Computed values

According to one-shot HSE06 on r²SCAN+rVV10 orbitals and geometries, a free-standing (010) film of 6 cation layers cut from antipolar orthorhombic (Pbca) Hf0.5Zr0.5O2 (indexed on a 10.0 × 5.2 × 5.1 Å cell, Hf and Zr in alternate planes, with 2 × (O replaced by NH) on each face per 51 Å² cell) (remark: not checked against measurements) has a surface energy (mean of both faces, relative to the crystal and free NH3 and H2O at 0 K) of 2.2 J/m², an energy relative to the bulk monoclinic (P21/c) phase and free NH3 and H2O at 0 K of 631.8 meV per cation and an energy of the crystal that it was cut from relative to the bulk monoclinic (P21/c) phase of 54.8 meV per cation.

According to r²SCAN+rVV10, a freestanding MgO thin film with (100) surfaces and 8 cation layers derived from the Fm-3m rocksalt structure (2 by 2 cell, each surface having taken up 4 HF for every 35 Å²) (remark: not checked against measurements) has a surface energy (mean of both faces, relative to the crystal and free HF at 0 K) of -1.9 J/m², an energy relative to the bulk rock salt (Fm-3m) phase and free HF at 0 K of -260.4 meV per cation and an energy change from the bare film (per HF taken up, negative if favorable) of -1.744 eV.

At the PBEsol level, hexagonal Co(3-1-20) (P63/mmc) (unreconstructed stepped surface, (10-10) terraces with closely spaced top two planes, edge termination second lowest in PBEsol energy, with 5-fold coordinated Co as its least coordinated atom) (remark: not checked against measurements) shows a surface energy of 3.2 J/m². As measured, Co (Fm-3m) has a mean surface energy of 1.95 J/m² (solid-vapour, near melting point).

At the r²SCAN on r²SCAN+rVV10 geometries level, a free-standing HfO2 slab (parent phase: polar orthorhombic Pca21, orientation: (010), cation layers: 6) (P ∥ c, 2 × (O → 2 F) per face, 26 Å² cell) (remark: not checked against measurements; it may have no barrier to the lower form; only metastable) shows a surface energy (mean of both faces, relative to the crystal and free HF and H2O at 0 K) of -1.2 J/m², an energy relative to the bulk monoclinic (P21/c) phase and free HF and H2O at 0 K of -265.2 meV per cation and a magnitude of the difference between its faces' vacuum levels of 0.00 eV.

At the PBEsol on r²SCAN+rVV10 geometries level, a free-standing (11-20) film of 8 cation layers cut from hexagonal (P-3m1) La2O3 (indexed on a 3.9 × 3.9 × 6.1 Å cell, with 2 H2O taken up on each face per 41 Å² cell) (remark: the same calculation in r2SCAN+rVV10 missed its lab check) shows a surface energy (mean of both faces, relative to the crystal and free H2O at 0 K) of 0.0 J/m² and an energy change from the bare film (per H2O taken up, negative if favorable) of -1.440 eV.